Computed values

We ran r²SCAN+rVV10 and r²SCAN on NaSn₂Cl₅ in Pnnm and found that its frequency of the strongest Raman-active phonon is 184 cm^-1, its percentage share of the strongest Raman line in the spectrum's area is 24, its Raman scattering efficiency S of the strongest mode is 660 ×10⁻⁹ per cm per sr, its summed Raman efficiency ΣS_i (all peaks) is 2800 ×10⁻⁹ per cm per sr and its directionally averaged high-frequency permittivity is 3.99.
When aragonite-type EuCO₃ is calculated with r²SCAN, the maximum phonon wavenumber is 1548 cm^-1, the highest Γ-point LO phonon wavenumber is 1548 cm^-1, the ⟨ωph⟩ is 510 cm^-1, the Debye temperature from the mean lattice vibrational frequency is 978 K, the maximum phonon gap is 412 cm^-1 and the vibrational energy at 0 K is 94.8 meV per atom.
When YCu₂F₆ in C2/m is calculated with r²SCAN, the phonon contribution to the Helmholtz free energy (T = 50 K) is 42 meV per atom, the phonon contribution to the Helmholtz free energy (T = 100 K) is 39 meV per atom, the phonon contribution to the Helmholtz free energy (T = 200 K) is 23 meV per atom, the phonon contribution to the Helmholtz free energy (T = 298 K) is -2 meV per atom, the phonon contribution to the Helmholtz free energy (T = 600 K) is -119 meV per atom and the phonon contribution to the Helmholtz free energy (T = 1000 K) is -333 meV per atom.
We ran r²SCAN on SrCaSn₂O₆ in Pmn2₁ and found that its electronic part of the relative permittivity (εel) is 3.97, its vibrational part of the static dielectric constant is 11.9, its refractive index is 1.99, its refractive index anisotropy (Δn) is 0.008, its electronic zero-frequency reflectivity R(0) is 0.110 and its electronic polarizability is 15.2 Å³ per formula unit.